When SnGe7 (space group Amm2) is calculated with GFN1-xTB (tight binding), the volume is 25.2 Å³ per atom.